{"compound": "Rb2TlNiF6", "space_group": "R-3", "method": "r2SCAN+U", "zz component of the Ni electric-field-gradient tensor in its principal axis system [×10²¹ V/m²]": 0.43, "(Vxx − Vyy)/Vzz at the Ni site": 0.00, "absolute value of eQV_zz/h at the nickel nucleus [MHz]": 1.67, "frequency of the uppermost Ni NQR line [MHz]": 0.837}
{"compound": "intermetallic TiCrMn", "space_group": "Imma", "method": "r²SCAN", "interband part of Im ε(ω) at a photon energy of 3 eV": 22, "interband part of Im ε(ω) at a photon energy of 5 eV": 9.5}
{"compound": "TiAlSi (titanium aluminum silicide)", "space_group": "Cmcm", "method": "r²SCAN", "Ti 3d PDOS at EF (states/eV/Ti atom)": 0.77, "Al 3p PDOS at EF (states/eV/Al atom)": 0.16, "Si 3p PDOS at EF (states/eV/Si atom)": 0.074}
{"compound": "AgPF6", "space_group": "R-3m", "method": "r²SCAN", "Eg (r2SCAN, no SOC) [eV]": 4.15}
{"compound": "C12H12BF2N3O", "space_group": "P-1", "method": "r2SCAN+rVV10 shifted to the HSE06 gap", "refractive index in the long-wavelength limit": 1.81, "electronic dielectric constant": 3.29, "refractive index at 589 nm": 1.91, "birefringence Δn at long wavelengths": 0.544, "Δn(589 nm)": 0.700, "Abbe coefficient": 10}
{"compound": "Zn4Ta2O9 (zinc tantalum oxide)", "space_group": "P-1", "method": "r²SCAN", "enthalpy of formation [eV/atom]": -2.30}
{"compound": "Li3GdSb2", "space_group": "P-3m1", "method": "r²SCAN", "enthalpy of formation [eV/atom]": -0.96}
{"compound": "Ca2Ir2In3Ge (calcium iridium indium germanide)", "space_group": "Cm", "method": "r²SCAN", "real dielectric function ε1(633 nm)": -3.0, "imaginary part of the dielectric function at 633 nm": 13}
{"compound": "Na2ZnBr4 (sodium zinc bromide)", "space_group": "Pnma", "method": "r2SCAN+rVV10 shifted to the HSE06 gap", "refractive index at 589 nm for light polarized along a": 1.75, "refractive index along the b axis at 589 nm": 1.75, "refractive index for 589 nm light polarised parallel to the c-axis": 1.77}
{"compound": "RbPrIn2Br6 (rubidium praseodymium indium bromide)", "space_group": "R3", "method": "r2SCAN+rVV10", "electron density-of-states effective mass [m_e]": 5.9, "CB effective density of states at room temperature [cm⁻³]": 3.6e+20, "energy separation to the next conduction band [eV]": 0.03, "effective hole mass [m_e]": 3.1, "effective hole mass for density of states calculations [m_e]": 3.1, "effective DOS Nv (T = 300 K) [cm⁻³]": 1.4e+20}
{"compound": "Pd2CuSb", "space_group": "Fm-3m", "method": "r²SCAN", "per-atom electron population of the occupied Pd(4d) states": 9.4, "centre of gravity of the occupied Pd 4d states with respect to the Fermi energy [eV]": -3.38, "per-atom electron population of the occupied Cu(3d) states": 9.8, "centre of gravity of the occupied Cu 3d states with respect to the Fermi energy [eV]": -2.51, "per-atom electron population of the occupied Sb(5s) states": 1.6, "centre of gravity of the occupied Sb 5s states with respect to the Fermi energy [eV]": -10.28}
{"compound": "LaYGe", "space_group": "I4/mmm", "method": "r²SCAN", "net magnetization [μB per atom]": 0.32}
{"compound": "intermetallic Sc12Fe6Bi", "space_group": "Im-3", "method": "r²SCAN", "volume dependence of the magnetic moment, ∂ln m/∂ln V": 1.29, "incompressibility K [GPa]": 70.7}
{"compound": "LiYbCu2P2 (lithium ytterbium copper phosphide)", "space_group": "P-3m1", "method": "r²SCAN", "mean Bader effective charge QB of Li [e]": 0.86, "mean Bader effective charge QB of Yb [e]": 1.55, "mean Bader effective charge QB of Cu [e]": 0.06, "mean Bader effective charge QB of P [e]": -1.26}
{"compound": "ordered Ba0.5Ca0.5AuIn", "space_group": "P-3m1", "method": "r²SCAN", "interband part of Im ε(ω) at a photon energy of 0.5 eV": 31, "interband part of Im ε(ω) at a photon energy of 0.75 eV": 20, "interband part of Im ε(ω) at a photon energy of 1 eV": 15, "interband part of Im ε(ω) at a photon energy of 1.25 eV": 20, "interband part of Im ε(ω) at a photon energy of 1.5 eV": 26, "interband part of Im ε(ω) at a photon energy of 2 eV": 17}
{"compound": "rubidium tellurite (Rb2TeO3)", "space_group": "C2/m", "method": "r²SCAN", "enthalpy of formation [eV/atom]": -1.60}
{"compound": "FrYS2", "space_group": "R-3m", "method": "r2SCAN+rVV10", "mean Fr Bader volume [Å3]": 37.9, "mean Y Bader volume [Å3]": 14.8, "mean S Bader volume [Å3]": 32.5}
{"compound": "La3Pt3Ga", "space_group": "C2/m", "method": "r²SCAN", "N(EF) [per eV per atom]": 0.68}
{"compound": "K3YSc2Se6 (potassium yttrium scandium selenide)", "space_group": "C2/m", "method": "r2SCAN+rVV10", "enthalpy of formation [eV/atom]": -1.94}
{"compound": "intermetallic RbAu3Ga2", "space_group": "Pnma", "method": "r²SCAN", "ratio of absorption cross-section to particle volume for a small sphere suspended in water at wavelengths of 400 to 700 nm [μm²/μm³]": 20, "ratio of absorption cross-section to particle volume for a small sphere suspended in water at wavelengths of 700 to 1350 nm [μm²/μm³]": 5.3}
{"compound": "Ba2LaMoO6", "space_group": "C2/m", "method": "r2SCAN+U shifted to the HSE06 gap", "calculated E_onset − Eg [eV]": 1.70, "optical absorption edge at 10 μm⁻¹ (direct transitions only) [eV]": 3.13, "optical absorption coefficient for vertical transitions at a wavelength of 589 nm [per μm]": 0.61, "photovoltaic efficiency limit of a 0.5 μm film from direct optical transitions [%]": 12.2}
{"compound": "Rb3YTa2O8", "space_group": "P-3m1", "method": "r²SCAN", "binding energy per atom relative to free atoms (SOC included) [eV/atom]": 6.05}
{"compound": "NaH4I", "space_group": "Immm", "method": "r2SCAN+rVV10", "conduction-band effective mass along b [m_e]": 0.60, "me*[100] [m_e]": 0.68, "electron m* (∥ c) [m_e]": 0.85}
{"compound": "Pd2SbTe2", "space_group": "P63/mmc", "method": "r2SCAN+rVV10", "G-modulus [GPa]": 28.5, "modulus of elasticity in tension [GPa]": 75.2, "ν": 0.32, "calculated density [g/cm^3]": 8.56, "incompressibility K [GPa]": 67.1, "Ranganathan–Ostoja-Starzewski anisotropy index": 0.41}